Simulation summary

Ba6RhPd2Au (space group R3), neutral Pd interstitial, 30-atom cell, from the pure elements; PET-OMAD-S (machine-learned potential); formation energy -0.64 eV
monoclinic Al$_{3}$Ga$_{3}$PAs$_{5}$ (space group No. 6), neutral Al vacancy defect (Vac$_{\mathrm{Al}}$) (site 3 of 3), 24-atom cell, from the pure elements; LAK (remark: doubtful: it includes the strain energy of another functional's geometry); formation energy 4.39 eV
monoclinic NiCuSrF$_{6}$ (space group No. 5), neutral F self-interstitial (F$_{\mathrm{i}}$), 27-atom cell, from the pure elements; r²SCAN+rVV10; formation energy -1.21 eV
rhombohedral VIn$_{2}$MgO$_{6}$ (space group No. 146), neutral vanadium vacancy defect (Va$_{\mathrm{V}}$), 40-atom cell, from the pure elements; DFT (r2SCAN) (remark: doubtful: the reference from which the result counts may be unsound); formation energy 8.44 eV